Crystal  Space group  System  Method  Remark  Top optical phonon [cm⁻¹]
InYF$_6$  P4/mmm  -  GGA-PBEsol  without LO-TO splitting  556
Ga$_2$InP$_3$  Imm2  at 4 gigapascals  GGA-PBEsol  without LO-TO splitting  398